DFT results

Within PET-OMAD-S (machine-learned potential), MgZn2Se3 (#115) is found to have a bulk modulus B0 of 56 GPa.
Within PET-OMAD-S (machine-learned potential), CaRhGa3 (#107) is found to have a bulk modulus B0 of 72 GPa.
Within PET-OMat-S (machine-learned potential), HfTiRh6 (#123) is found to have a bulk modulus B0 of 219 GPa.
CdHgZnTe3 (#156) was studied in PET-MAD-S 1.6 (machine-learned potential), where its bulk modulus B0 equals 41 GPa.